CH3NH3F (R3m, No. 160) by r2SCAN+rVV10 → VB1–VB2 splitting 0.22 eV
Cs3BiPa2O9 (P-3m1, No. 164) by r²SCAN → effective mass of electrons 5.50 mₑ
RaCuScS3 (Cmcm) by r²SCAN → energy above the hull (EAH) 0.0 meV per atom, cohesion energy 4.89 eV/atom, crystal density 5.37 g/cm^3, SOC-corrected formation energy -1.844 eV/atom
CdZnTeSe (P3m1) by r2SCAN+rVV10 → VB1–VB2 splitting 0.00 eV
Mg2NbPd8 (C2/m) by r²SCAN → V/N 15.3 Å3/atom
MnAg3Au4 (I4/mmm) by r²SCAN → formation energy per atom -0.13 eV/atom
La2Au5Al5 (Pmmm, No. 47) by r²SCAN → L* (CIELAB colour) 82, color coordinate a* -1, CIELAB b* 5, C* 5
Y3CoGa3 (C2/m) by r²SCAN → B0 74 GPa
Ba2Cu3RhF12 (R-3m) by r2SCAN+U → D(EF) 0.46 per eV per atom
Na2RaCoV2O8 (P-3, No. 147) by r2SCAN+U → me* (∥ ab) 2.1 mₑ, electron effective mass along [001] 18 mₑ
SrCuZnGa2 (I-4m2, No. 119) by r²SCAN → D(EF) 0.43 per eV per atom
Mg2Al7 (P-31m, No. 162) by r²SCAN → σ_abs/V for a small spherical nanoparticle in water at λ = 400–700 nm 3.7 μm²/μm³, σ_abs/V for a small spherical nanoparticle in water at λ = 700–1350 nm 0.95 μm²/μm³